Computed values

Q: What does MS1 give for ZnCd3Si4As8 [C2] (remark: doubtful: it includes the strain energy of another functional's geometry)?
A: The E_mix (ref. ZnSiAs2 and CdSiAs2, both I-42d) is 8.752 meV atom⁻¹.